formula & space group & theory & excess enthalpy over a mechanical mixture of R3 ScIn$_3$O$_6$ and R3 ScGa$_3$O$_6$ [meV/atom] \\
\hline
ScIn2GaO6 & R3 & LDA & 12.03 \\